r2SCAN gives Zr₃Ni (Cmcm, no. 63) a modulus of rigidity of 36 GPa and a Young's modulus (Y) of 96 GPa.
HSE06 predicts that ZrSnN₂ (P2/m, no. 10) has a calculated minimum direct band gap of 1.74 eV and a theoretical density of 5.19 g/cc.
r2SCAN+rVV10 predicts that LiMg3IrPtGa2 (P-3m1) (no spin) has a theoretical density of 7.44 g/cc, a cohesive energy Ec of 3.89 eV atom⁻¹ and a DOS at EF of 0.374 per eV per atom.
DD-r2SCANH with spin-orbit coupling gives LiBiSe₂ (Fd3̄m, no. 227) a calculated band gap of 1.53 eV.